{"compound": "V_O near the a-SiO2/1L-MoS2 interface", "system": "2.5 Å into the amorphous SiO2 from interface 1, total charge 0, reaction: Si-Si + H2O → Si-OH + H-Si", "method": "HSE06+D3(BJ)", "remark": "one path at one site in one model; not checked against measurements", "barrier height for the reverse reaction [eV]": 3.31}
{"compound": "Sn adatom defect in free-standing monolayer MoTe2 (2H phase)", "method": "rev-vdW-DF2", "remark": "not checked against measurements", "binding energy of the free neutral atom to the sheet (positive if bound) [eV]": 1.18}
{"compound": "sinoite (disilicon dinitride oxide)", "system": "substitutional Ir impurity at the Si site (Ir_Si)", "method": "hybrid DFT (HSE06)", "maximum stable charge state [e]": 1, "lowest stable net charge [e]": -4}
{"compound": "intermediate in the aqueous cleavage of the Si-O bond of Si(OSiH3)2(CH3)-OSiH3 (a cluster model of a low-k organosilicate) by water (helped by H3PO4)", "system": "3 further explicit waters, etchant at 1 mol/L, associative path; at this point: adduct", "method": "ωB97M-V/SMD//B3LYP-D4", "Wiberg bond index of the Si–O bond to the leaving group": 0.34, "IAO net charge q(Si) of the central atom [e]": 1.76, "leaving O atom charge (IAO) [e]": -0.85}
{"compound": "porous carbon-doped oxide (SiCOH) with a methyl-to-silicon ratio of 2:3 (Si27C18O45H54 supercell)", "system": "reaction Si-O + HCl → Si-Cl + H-O of one molecule with one Si-O bond, for one representative 1.62 Å Si–O bond, attacked Si coordinated by 3 O and 1 C, leaving O by 2 Si, Si–O–Si angle 141°", "method": "r2SCAN+rVV10", "remark": "this method missed its lab check on reaction energies; the glass is a bond-switching model", "reaction free energy (25 °C, 1 bar of each gas) [eV]": 0.86, "reaction free energy (400 °C, 1 bar of each gas) [eV]": 1.40, "reaction free energy (900 °C, 1 bar of each gas) [eV]": 2.09}
{"compound": "protonolysis reaction MoOCl4(g) + CH3OH(g) → MoO(CH3O)Cl3(g) + HCl(g)", "method": "r2SCAN-D4//ωB97X-D3(BJ)", "remark": "the same calculation in ωB97M-V missed its lab check on activation energies", "enthalpy of activation at 298 K (singlet pathway, from separated reactants) [kJ/mol]": -11.0}
{"compound": "bare W(110)", "system": "reaction Hf(NEtMe)4 → C12H31HfN4* + H* (by C-H scission; Hf(NEtMe)4 = tetrakis(ethylmethylamido)hafnium) at a full inhibitor layer of trimethoxy(propyl)silane (bound by Si(nPr)(OMe)3 → SiC5H13O2* + CH2O* + ½ H2; 2.0 per nm²), less one molecule per cell,, 1.48 nm² cell", "method": "optB88-vdW//r2SCAN+rVV10", "remark": "not checked against measurements; the reference layer relaxed to a lower form", "ΔE_rxn (separated reactants → adsorbed products) [eV]": -1.57}
{"compound": "amorphous InGaZnO_x (In/Ga/Zn molar ratio 5/1/3)", "system": "O atom (bonded to 2 In and 2 Zn; to 1 In and 2 Zn without the defect; 3.98 Å from the defect) at interstitial H (charge +1; as a hydroxyl; nearest metals In at 2.5 Å, In at 2.6 Å, In at 2.7 Å, In at 2.7 Å and In at 3.0 Å)", "method": "HSE06 on r2SCAN geometries", "remark": "such values missed their lab check; a learned potential made the glass", "¹⁷O quadrupole coupling constant (C_Q) [MHz]": -4.36}
{"compound": "fifth intermediate in the aqueous oxidation of the Ga-As bond of GaCl2(H2O)-AsH2 (a cluster model of GaAs) by Br2", "system": "3 further explicit waters, etchant at 1 mol/L, multistep oxidation; at this point: with the bond whole and a new group other than water on the metal after the oxidant has split", "method": "ωB97M-V/SMD//B3LYP-D4", "Wiberg bond index of the Ga–As bond to the leaving group": 0.69, "IAO net charge q(Ga) of the central atom [e]": 0.62, "leaving As atom charge (IAO) [e]": 0.89, "Wiberg bond index of the newly formed Ga–Br bond": 0.89}
{"compound": "clean Si(001)-2×1", "system": "reaction GeH2(g) → GeH2* (addition to dangling bonds; the Ge atom bridges the two sites) at neighbouring atoms of two dimers in one row (bare Si and bare Si), 2.36 nm² cell", "method": "r2SCAN+rVV10", "remark": "not checked against measurements; one of the step's bonds has already formed", "ΔE_ads before reaction (negative if bound) [eV]": -3.11}
{"compound": "Hf0.5Zr0.5O2 (polar orthorhombic Pca2₁) doped with Al on 6.25% of the cation sublattice and charge-balanced by vacancies on 1.56% of O sites", "system": "+2% biaxial strain relative to the polar phase's (001) plane, lowest-energy orientation for this phase, one Hf15Zr15Al2O63 SQS cell", "method": "DFT (PBEsol)", "remark": "not checked against measurements", "energy relative to the polar orthorhombic Pca2_1 film [meV per formula unit]": -12.0}
{"compound": "F_O in low-density a-InGaZnO4 (4.75 g/cm³)", "system": "EF = EC, relative to ½F2 and ½O2, O site with neighbors Ga (1.84 Å), Ga (2.02 Å), In (2.25 Å) and Zn (2.35 Å) in the pristine host", "method": "DFT (r2SCAN)", "remark": "a learned potential made the glass; not checked against measurements; one site in one model", "defect formation energy, q = +1 [eV]": -0.77}